Compound	Space group	Theory	Crystal density [g cm⁻³]	E_compound − E_competing phases [meV per atom]	E_coh [eV/atom]	DOS at EF [per eV per atom]
FeCoAs2	Cm	DFT (r2SCAN)	6.42	350	3.67	0.47